At the vdW-DF-C09 level, a (110)-oriented TaRu5Si4 surface (space group P4/mmm) (4.1 Å slab) shows a DOS within ~0.2 eV of EF of 0.841 states/eV per atom. At the r2SCAN+SOC level, Zr6CuTe2 (space group P-62m) shows a DOS within ~0.2 eV of EF of 0.504 states/eV per atom. According to EV93, a (100)-oriented ZrNi5B2 surface (space group Immm) (8.4 Å slab) has a DOS within ~0.2 eV of EF of 0.529 states/eV per atom. According to MVS, a (11-20) film of Au2InSn (about 8 Å thick (on the ordered crystal's own axes), with Bi for the outermost In) has a DOS within ~0.2 eV of EF of 0.401 states/eV per atom. According to MGGAC, a (11-20)-oriented BaAgZn2 surface (space group R3m) (11.2 Å slab) has a DOS within ~0.2 eV of EF of 0.670 states/eV per atom. According to HSEsol, a (100)-oriented Mg3Ag3Zn2 surface (space group Immm) (8.3 Å slab) (remark: doubtful) has a DOS within ~0.2 eV of EF of 0.226 states/eV per atom. At the rVV10 level, a nanosheet of 1T-NbTe2 (space group P-3m1) (layer count 4) shows a DOS within ~0.2 eV of EF of 0.712 states/eV per atom. According to r2SCAN+rVV10, a (001)-oriented CoTi2S4 surface (space group C2/m) (5.1 Å slab) has a DOS within ~0.2 eV of EF of 0.467 states/eV per atom. At the PBEsol level, a (100)-oriented Ir8In surface (space group I4/mmm) (8.2 Å slab) shows a DOS within ~0.2 eV of EF of 1.422 states/eV per atom. According to PBEsol, CeRuSn (space group C2/m) has a DOS within ~0.2 eV of EF of 1.226 states/eV per atom. At the vdW-DF-C09 level, a (110)-oriented HfTi3C2N2 surface (space group P4mm) (10.9 Å slab) shows a DOS within ~0.2 eV of EF of 0.272 states/eV per atom. According to optB86b-vdW, the (100) surface of CaIrPtSi2 (space group P4/nmm) (6.1 Å film) has a DOS within ~0.2 eV of EF of 0.557 states/eV per atom. At the HSE06 level, a (110)-oriented RhNiCuZn surface (space group F-43m) (6.1 Å slab) shows a DOS within ~0.2 eV of EF of 0.287 states/eV per atom, a spin polarisation near the Fermi level of -9.65 % and a largest local magnetic moment (spin contribution) of 0.986 Bohr magnetons. According to LDA, the (110) surface of La2PdGa (space group P4/mmm) (10.3 Å film) (remark: doubtful) has a DOS within ~0.2 eV of EF of 0.866 states/eV per atom. At the SOGGA level, Hf2AlN (space group R-3m) shows a DOS within ~0.2 eV of EF of 0.337 states/eV per atom and a mean Fermi speed of 5.076 10⁵ m/s. At the HSE06 level, a (11-20)-oriented Sc2AsS surface (space group R-3m) (3.7 Å slab) shows a DOS within ~0.2 eV of EF of 0.499 states/eV per atom. According to HSEsol, the (10-10) surface of NbTi2C3 (space group P-3m1) (13.3 Å film) has a DOS within ~0.2 eV of EF of 0.138 states/eV per atom. At the r²SCAN level, a (101)-oriented HfMoSi4 surface (space group P4/mmm) (12.0 Å slab) shows a DOS within ~0.2 eV of EF of 0.428 states/eV per atom. According to PBEsol, the (001) surface of BaCa2Sn (space group Cmcm) (4.5 Å film) has a DOS within ~0.2 eV of EF of 1.202 states/eV per atom. At the PBEsol level, a (101)-oriented Ca3Mg4 surface (space group I4/mmm) (11.1 Å slab) (remark: doubtful) shows a DOS within ~0.2 eV of EF of 0.761 states/eV per atom. At the r²SCAN level, a (101)-oriented CuAu-type NbIr surface (6.9 Å slab) (remark: doubtful: the cells may differ in a second way, such as a distortion that only some of them made, so their differences needn't come from the stated change) shows a DOS within ~0.2 eV of EF of 0.961 states/eV per atom. At the HSE06 level, a (010)-oriented Pd4Ni2Ge2Si surface (space group Amm2) (5.4 Å slab) shows a DOS within ~0.2 eV of EF of 0.259 states/eV per atom. At the optPBE-vdW level, a (001) thin film of Sc5Bi4Se (roughly 15 angstroms thick, using the ordered phase's crystallographic axes) shows a DOS within ~0.2 eV of EF of 0.318 states/eV per atom. At the PBEsol level, a (101)-oriented Hf4CuP surface (space group P4/mcc) (6.0 Å slab) shows a DOS within ~0.2 eV of EF of 1.103 states/eV per atom.